Simulation summary

Pmc21 ScAlN2(110) [wurtzite (10-10)] on R-3m KErS2(10-14) by r2SCAN+rVV10 -> work of separation 0.97 J/m², shortest distance across 2.23 Å, interface dipole -0.10 eV